Calculated properties

Ag4Mn3O8 in R32, #155 / r2SCAN+U / electron density of states mass 0.89 m_e / effective density of conduction states at 300 K 2.1e+19 per cm³ / distance to the next conduction band of its spin 0.00 eV / distance to the conduction bottom of the other spin 0.79 eV / hole mass 3.8 m_e / hole density of states mass 2.6 m_e
RbYSnCl6 in P312, #149 / r2SCAN+rVV10 / electron density of states mass 3.6 m_e / effective density of conduction states at 300 K 1.7e+20 per cm³ / distance to the next conduction band 0.06 eV / hole mass 7.4 m_e / hole density of states mass 7.8 m_e / effective density of valence states at 300 K 5.5e+20 per cm³
Li3Tm3ZrSe8 in R-3m, #166 / r2SCAN / electron density of states mass 0.88 m_e / effective density of conduction states at 300 K 2.1e+19 per cm³ / distance to the next conduction band 0.02 eV / hole mass 0.82 m_e / hole density of states mass 2.7 m_e / effective density of valence states at 300 K 1.1e+20 per cm³
Fr2KCrF6 in Fm-3m / r2SCAN+U / electron density of states mass 5.3 m_e / effective density of conduction states at 300 K 3.1e+20 per cm³ / distance to the next conduction band of its spin 0.04 eV / distance to the conduction bottom of the other spin 0.86 eV / hole density of states mass 31 m_e / effective density of valence states at 300 K 4.2e+21 per cm³
Tl3PuS3 in P21/m / r2SCAN+rVV10 / electron density of states mass 0.40 m_e / effective density of conduction states at 300 K 6.4e+18 per cm³ / distance to the next conduction band of its spin 0.00 eV / distance to the conduction bottom of the other spin 0.05 eV / hole mass 1.1 m_e / hole density of states mass 1.7 m_e
FrNa2SbS4 in I-42m, #121 / r2SCAN+rVV10 / electron density of states mass 1.2 m_e / effective density of conduction states at 300 K 3.1e+19 per cm³ / distance to the next conduction band 1.81 eV / hole mass 2.1 m_e / hole density of states mass 4.8 m_e / effective density of valence states at 300 K 2.6e+20 per cm³
CoPaUS4 in P-1, #2 / r2SCAN / electron density of states mass 7.7 m_e / effective density of conduction states at 300 K 5.4e+20 per cm³ / distance to the next conduction band of its spin 0.00 eV / hole mass 2.8 m_e / hole density of states mass 2.3 m_e / effective density of valence states at 300 K 8.7e+19 per cm³
Ba2MgV2Si4O14 in P1, #1 / r2SCAN+U / electron density of states mass 14 m_e / effective density of conduction states at 300 K 1.4e+21 per cm³ / distance to the next conduction band of its spin 0.36 eV / distance to the conduction bottom of the other spin 1.11 eV / hole density of states mass 13 m_e / effective density of valence states at 300 K 1.2e+21 per cm³
NaBa3NbO6 in R-3c, #167 / r2SCAN / electron density of states mass 2.6 m_e / effective density of conduction states at 300 K 1e+20 per cm³ / distance to the next conduction band 0.35 eV / hole mass 4.7 m_e / hole density of states mass 11 m_e / effective density of valence states at 300 K 8.7e+20 per cm³
La2SiO4(CN2) in P-1, #2 / r2SCAN / electron density of states mass 11 m_e / effective density of conduction states at 300 K 9.8e+20 per cm³ / distance to the next conduction band 0.00 eV / hole mass 1.6 m_e / hole density of states mass 3.5 m_e / effective density of valence states at 300 K 1.7e+20 per cm³
Ba2YF7 in Pnma, #62 / r2SCAN / electron density of states mass 0.59 m_e / effective density of conduction states at 300 K 1.1e+19 per cm³ / distance to the next conduction band 0.84 eV / hole mass 7.2 m_e / hole density of states mass 15 m_e / effective density of valence states at 300 K 1.5e+21 per cm³
CsLi2ErI6 in R-3, #148 / r2SCAN+rVV10 / electron density of states mass 5.2 m_e / effective density of conduction states at 300 K 3e+20 per cm³ / distance to the next conduction band 0.01 eV / hole mass 1.9 m_e / hole density of states mass 4.5 m_e / effective density of valence states at 300 K 2.4e+20 per cm³
BiVO3 in P21/c, #14 / r2SCAN+U / electron density of states mass 6.3 m_e / effective density of conduction states at 300 K 4e+20 per cm³ / distance to the next conduction band of its spin 0.00 eV / hole mass 2.7 m_e / hole density of states mass 2.7 m_e / effective density of valence states at 300 K 1.1e+20 per cm³
Tl2HgPaBr6 in P1, #1 / r2SCAN+rVV10 / electron density of states mass 5.0 m_e / effective density of conduction states at 300 K 2.8e+20 per cm³ / distance to the next conduction band of its spin 0.02 eV / distance to the conduction bottom of the other spin 0.41 eV / hole density of states mass 18 m_e / effective density of valence states at 300 K 1.8e+21 per cm³
Cs3Mg2SnCl9 in P-3m1, #164 / r2SCAN+rVV10 / electron density of states mass 0.47 m_e / effective density of conduction states at 300 K 8.1e+18 per cm³ / distance to the next conduction band 0.44 eV / hole mass 2.0 m_e / hole density of states mass 4.9 m_e / effective density of valence states at 300 K 2.8e+20 per cm³
CaB2S4 in Pbcn, #60 / r2SCAN / electron density of states mass 2.6 m_e / effective density of conduction states at 300 K 1e+20 per cm³ / distance to the next conduction band 0.00 eV / hole mass 1.0 m_e / hole density of states mass 3.4 m_e / effective density of valence states at 300 K 1.5e+20 per cm³
OsOF3 in P212121, #19 / r2SCAN / electron density of states mass 10 m_e / effective density of conduction states at 300 K 8.3e+20 per cm³ / distance to the next conduction band of its spin 0.03 eV / hole mass 0.88 m_e / hole density of states mass 5.4 m_e / effective density of valence states at 300 K 3.1e+20 per cm³
KFeP2O7 in P21/c / r2SCAN+U / electron density of states mass 24 m_e / effective density of conduction states at 300 K 2.9e+21 per cm³ / distance to the next conduction band of its spin 0.00 eV / hole mass 4.9 m_e / hole density of states mass 4.4 m_e / effective density of valence states at 300 K 2.3e+20 per cm³
C3HClS3 in P21/c, #14 / r2SCAN+rVV10 / electron density of states mass 2.7 m_e / effective density of conduction states at 300 K 1.1e+20 per cm³ / distance to the next conduction band 0.00 eV / hole mass 4.7 m_e / hole density of states mass 6.1 m_e / effective density of valence states at 300 K 3.8e+20 per cm³
CaAg2HgCl6 in R3, #146 / r2SCAN+rVV10 / electron density of states mass 0.49 m_e / effective density of conduction states at 300 K 8.6e+18 per cm³ / distance to the next conduction band 2.09 eV / hole mass 2.5 m_e / hole density of states mass 7.6 m_e / effective density of valence states at 300 K 5.2e+20 per cm³
Li2PbThTe4 in P2/m / r2SCAN+rVV10 / electron density of states mass 1.1 m_e / effective density of conduction states at 300 K 2.9e+19 per cm³ / distance to the next conduction band 0.71 eV / hole mass 0.52 m_e / hole density of states mass 1.5 m_e / effective density of valence states at 300 K 4.8e+19 per cm³
Mg3WN4 in Pmn21, #31 / r2SCAN / electron density of states mass 9.0 m_e / effective density of conduction states at 300 K 6.8e+20 per cm³ / distance to the next conduction band 0.00 eV / hole mass 2.2 m_e / hole density of states mass 4.3 m_e / effective density of valence states at 300 K 2.3e+20 per cm³
Rb2NpBr4Cl2 in C2/m, #12 / r2SCAN+rVV10 / electron density of states mass 7.8 m_e / effective density of conduction states at 300 K 5.5e+20 per cm³ / distance to the next conduction band of its spin 0.00 eV / distance to the conduction bottom of the other spin 0.60 eV / hole mass 4.7 m_e / hole density of states mass 3.9 m_e
Cs2Cu2NiF6 in C2/m, #12 / r2SCAN+U / electron density of states mass 0.68 m_e / effective density of conduction states at 300 K 1.4e+19 per cm³ / distance to the next conduction band of its spin 0.73 eV / hole mass 34 m_e / hole density of states mass 22 m_e / effective density of valence states at 300 K 2.5e+21 per cm³